DFT results

Rb<sub>6</sub>Si<sub>2</sub>OS<sub>6</sub> [P2<sub>1</sub>/c] by r2SCAN+rVV10 -> ΔH<sub>f</sub> -1.56 eV/atom
yttrium zinc silicide (Y<sub>2</sub>Zn<sub>5</sub>Si) [Cmcm] by r2SCAN meta-GGA -> ΔH<sub>f</sub> -0.51 eV/atom
SrCu2Au4 [I4/mmm] by r2SCAN meta-GGA -> ΔH<sub>f</sub> -0.31 eV/atom
Y-Rh-Cu compound YRhCu [P-6m2] by r2SCAN meta-GGA -> ΔH<sub>f</sub> -0.48 eV/atom
nickel palladium uranium oxide (NiPdUO<sub>6</sub>) [P4<sub>2</sub>nm] by r2SCAN+U -> ΔH<sub>f</sub> -1.86 eV/atom
ScHfGa6 [P4/mmm] by r2SCAN meta-GGA -> ΔH<sub>f</sub> -0.45 eV/atom
Pa<sub>3</sub>B<sub>2</sub>C<sub>4</sub> [Immm] by r2SCAN meta-GGA -> ΔH<sub>f</sub> -0.64 eV/atom
ordered W<sub>0.25</sub>Mo<sub>0.75</sub> [R-3m] by r2SCAN meta-GGA -> ΔH<sub>f</sub> 0.00 eV/atom